At the DFT (r2SCAN) level, a substrate-free layer, 2.45 nm thick, parallel to the (111) plane of CoSi$_{2}$ (Fm-3m) (24 atomic layers, both faces Si-terminated and cut 0.77 Å above the next Co layer, 300 K, current along [10-1]) (remark: not checked against measurements) shows a ballistic conductance per unit width of 24.5 G₀/nm, a conductance per unit cross-section in the ballistic limit of 0.773 ×10¹⁵ S/m², a Sharvin conductance per unit area relative to the bulk value of 0.968 and a conductivity relative to bulk at the same constant relaxation time of 0.776.
According to DD-PBE0, interstitial Cl in amorphous In-Ga-Zn oxide (In:Ga:Zn = 1:4:1) (at a site where it rests at charge -1 as a chloride ion, with Cl bonded to Ga at 2.29 Å, Fermi level at the conduction band minimum, against ½Cl2) (remark: a learned potential made the glass; not checked against measurements; one site in one model) has an E$_{form}$, charge state -1 of -1.24 eV.